DFT results

copper(I) orthovanadate (space group #121) | DFT-PBE | volume: 12 Å³ per atom